crystal  case  method  remark  impurity segregation energy at its preferred segregation site, relative to its preferred site in bulk aluminum (negative if bound) [eV]
Si at the Σ11 [1-10] symmetric tilt grain boundary with (332) boundary plane in fcc Al  0.89 solute atoms per nm²  r²SCAN  this method missed its lab check  -0.32